crystal  symmetry  functional  offset of the lowest direct bandgap above the fundamental bandgap in one-shot GW before excitonic corrections [eV]
Al$_{3}$AsP$_{2}$  No. 36  G0W0 from r²SCAN  0.29
BPO$_{4}$  No. 13  G0W0 from r²SCAN  0.08
RbGeH$_{3}$  No. 11  G0W0 from r²SCAN  0.23
K2CaSnO4  P2/m  G0W0 from r²SCAN  0.00
CsPH$_{2}$  No. 63  G0W0 from r²SCAN  0.30
Li2(ClO2)(ClO4)  Pmn21  G0W0 from r²SCAN  0.16
RbYO$_{2}$  No. 166  G0W0 from r²SCAN  0.18
K$_{2}$Si$_{4}$O$_{9}$ wadeite  -  G0W0 from r²SCAN  0.37
TiP2O7  Pa-3  G0W0 from r²SCAN  0.03
antifluorite Rb$_{2}$S  -  G0W0 from r²SCAN  0.38
YAl(BO$_{3}$)$_{2}$  No. 148  G0W0 from r²SCAN  0.12
NaH2BCO5  P21  G0W0 from r²SCAN  0.23
K$_{4}$BeP$_{2}$  No. 166  G0W0 from r²SCAN  0.02
B1 BaSe  -  G0W0 from r²SCAN  0.22
Ca3TeO6  P21/c  G0W0 from r²SCAN  0.30
Cs$_{2}$NaTaTe$_{4}$  No. 5  G0W0 from r²SCAN  0.07
MgMoO$_{4}$  No. 152  G0W0 from r²SCAN  0.01
Sr$_{12}$(O$_{2}$)$_{13}$  No. 2  G0W0 from r²SCAN  0.00
InTaCl$_{6}$  No. 15  G0W0 from r²SCAN  0.08